formula  symmetry  theory  remark  computed band gap [eV]  measured
GaAs  -  HSE  -  1.4  band gap = 1.43 eV (sphalerite, at Γ)
tetragonal TiCoRu2B  P4/mbm, #127  r²SCAN  -  0.0  -
monoclinic Cu2ThI6  C2/m, #12  r2SCAN+rVV10  -  2.4  -
TbNiGe  I41md  r²SCAN  4f levels left out  0.0  -
monoclinic Na2Cu2MgZnTe4  Pm, #6  HSE06 with spin-orbit coupling  -  1.3  -
hexagonal LuNb4O8  P-6m2, #187  r²SCAN  -  0.0  -
half-Heusler ThPtSn  -  DD-r2SCANH with spin-orbit coupling  -  0.9  -
Al8CO4N4  P3  r²SCAN  -  3.9  -
orthorhombic HgCdTeSe  I212121, #24  HSE  -  0.6  -
KRhSe2  R-3m  G0W0 with spin-orbit coupling  -  1.4  -
monoclinic In3SbSe3  Pm, #6  HSE  -  0.9  -
CsIrTe2  R-3m  r2SCAN+rVV10  -  1.1  -
monoclinic Ni16CrSi7O32  Cm, #8  r2SCAN+U  -  2.4  -
monoclinic Li5Ag3Sn4O12  C2/m, #12  HSE  -  2.9  -
rhombohedral ScNb3O6  R-3, #148  HSE  -  1.0  -
hexagonal Na2Nb3O6  P63/mcm, #193  r²SCAN  -  0.0  -